Simulation summary

- manganese chromium vanadium selenide (MnCrVSe4) (Cm), calculated at 600 K: r²SCAN frequency below which heat is carried in 100 nm grains (50%) 62 cm-1, frequency below which heat is carried in 100 nm grains (90%) 125 cm-1